Computed values

compound  space group  case  theory  remark  result
Li₄Pd₂GeTe  P4̄m2, #115  -  r²SCAN+rVV10  -  ratio of the second-largest to the largest principal plasma energy 1; solar absorption efficiency of a flat surface 51 %; daylight transmittance at a film thickness of 10 nm 47 %; plasmonic quality factor −ε_1/ε_2 at 633 nm 0.00; reflectance (633 nm) 35 %; difference in %R between polarizations (λ = 633 nm) 11 points
La₄NdO₃  P6₃/mmc, #194  -  r2SCAN  -  ratio of the second-largest to the largest principal plasma energy 1; solar absorption efficiency of a flat surface 41 %; daylight transmittance at a film thickness of 10 nm 43 %; plasmonic quality factor −ε_1/ε_2 at 633 nm 0.35; reflectance (633 nm) 53 %; difference in %R between polarizations (λ = 633 nm) 1 points
Cu₅Al₉TiS₂₀  C2/m, #12  -  r2SCAN  -  ratio of the second-largest to the largest principal plasma energy 0.97; solar absorption efficiency of a flat surface 72 %; daylight transmittance at a film thickness of 200 nm 10 %; plasmonic quality factor −ε_1/ε_2 at 555 nm 0.00; reflectance (555 nm) 12 %; difference in %R between polarizations (λ = 555 nm) 2 points
CdBi₂O  P2/m, #10  wavelength: 633, thickness: 10  r2SCAN  only rough, in a semimetal  ratio of the second-largest to the largest principal plasma energy 0.90
Ca₄TlSn₃  P4/mmm, #123  -  r2SCAN  -  ratio of the second-largest to the largest principal plasma energy 0.90; solar absorption efficiency of a flat surface 28 %; daylight transmittance at a film thickness of 10 nm 51 %; plasmonic quality factor −ε_1/ε_2 at 800 nm 1.73; reflectance (800 nm) 82 %; difference in %R between polarizations (λ = 800 nm) 8 points
KTlPb  P4/nmm, #129  -  r2SCAN  -  ratio of the second-largest to the largest principal plasma energy 1; solar absorption efficiency of a flat surface 48 %; daylight transmittance at a film thickness of 10 nm 30 %; plasmonic quality factor −ε_1/ε_2 at 300 nm 1.01; reflectance (300 nm) 62 %; difference in %R between polarizations (λ = 300 nm) 3 points
NiAlSi  Ima2, #46  -  r2SCAN  -  ratio of the second-largest to the largest principal plasma energy 0.87; solar absorption efficiency of a flat surface 35 %; daylight transmittance at a film thickness of 10 nm 23 %; plasmonic quality factor −ε_1/ε_2 at 800 nm 0.76; reflectance (800 nm) 68 %; difference in %R between polarizations (λ = 800 nm) 24 points
RuVO₄  Cmmm, #65  -  r2SCAN  -  ratio of the second-largest to the largest principal plasma energy 0.94; solar absorption efficiency of a flat surface 59 %; daylight transmittance at a film thickness of 10 nm 61 %; plasmonic quality factor −ε_1/ε_2 at 633 nm 0.00; reflectance (633 nm) 16 %; difference in %R between polarizations (λ = 633 nm) 11 points
La₃CCl₃  I4₁32, #214  -  r2SCAN  -  ratio of the second-largest to the largest principal plasma energy 1; solar absorption efficiency of a flat surface 68 %; daylight transmittance at a film thickness of 200 nm 3 %; plasmonic quality factor −ε_1/ε_2 at 555 nm 0.00; reflectance (555 nm) 15 %; difference in %R between polarizations (λ = 555 nm) 0 points
TiW₇  Im3̄m, #229  -  r2SCAN  -  ratio of the second-largest to the largest principal plasma energy 1; solar absorption efficiency of a flat surface 37 %; daylight transmittance at a film thickness of 10 nm 19 %; plasmonic quality factor −ε_1/ε_2 at 633 nm 0.13; reflectance (633 nm) 60 %; difference in %R between polarizations (λ = 633 nm) 0 points
Na₃Pd  Pnma, #62  -  r2SCAN  -  ratio of the second-largest to the largest principal plasma energy 0.94; solar absorption efficiency of a flat surface 30 %; daylight transmittance at a film thickness of 10 nm 53 %; plasmonic quality factor −ε_1/ε_2 at 633 nm 1.04; reflectance (633 nm) 65 %; difference in %R between polarizations (λ = 633 nm) 5 points
BaIr2B2  I4/mmm  -  r2SCAN  -  ratio of the second-largest to the largest principal plasma energy 1; solar absorption efficiency of a flat surface 61 %; daylight transmittance at a film thickness of 10 nm 40 %; plasmonic quality factor −ε_1/ε_2 at 633 nm 0.00; reflectance (633 nm) 33 %; difference in %R between polarizations (λ = 633 nm) 12 points